DFT results

| Compound | Case | Functional | N(E) within ~0.4 eV of E_F [states/eV per atom] | DOS spin polarization near E_F [%] | net magnetic moment of the simulation cell (spin only) [μ_B] | Maximum site-projected spin moment [μ_B] |
|---|---|---|---|---|---|---|
| TiSTe | neutral tellurium vacancy in a sheet, with +3% equibiaxial in-plane strain applied to a 36-atom cell | r2SCAN+D3(BJ)-ATM | 0.372 | 35.31 | 2.009 | 0.248 |